First-principles data

ScZrN2 [P4/mmm] / r²SCAN / ΔEf: -2.11 eV/atom